First-principles data

formula & space group & case & functional & remark & result \\
\hline
nickel disilicide & Fm-3m & Ir$_{\mathrm{Si}}$, rich limits set by the pure elements or spontaneous vacancies, ignoring other compounds & optB86b-vdW on r²SCAN geometries & not checked against measurements; may not be converged with the cell's size & heat of solution of bulk iridium at the Ni-rich limit -1.02 eV; heat of solution of bulk iridium at the Si-rich limit -0.53 eV \\
amorphous In-Ga-Zn-O (In:Ga:Zn = 1:3:6) & - & Zn atom (bonded to 4 O; to 5 O without the defect; 2.81 Å from the defect) at interstitial H (charge +1; as a hydroxyl; nearest metals Ga at 2.4 Å, Ga at 2.5 Å, Zn at 2.8 Å, In at 3.4 Å and Zn at 3.5 Å) & HSE06 on r²SCAN geometries & such values missed their lab check; a learned potential made the glass & ⁶⁷Zn quadrupolar coupling constant C_Q -28.1 MHz \\
cuprite cuprous oxide & - & (N$_{\mathrm{O}}$–N$_{\mathrm{O}}$) defect complex, in its lowest form at each charge & DD-r²SCAN & not checked against measurements & ΔV$_{rel}$ (q = -1, E$_F$ = E$_V$) -3.3 Å³; trace of the relaxation volume tensor for q = -1, E$_F$ at the CBM -6.6 Å³ \\
the reaction CH3CH(CH2)NCHCHNCH(CH3)CH3* → CH3CH(CH3)NCHCHNC(CH2)CH3* + H* on Al-terminated NiAl(100) & - & - & rev-vdW-DF2 & not checked against measurements & reaction energy with each species adsorbed separately 0.02 eV \\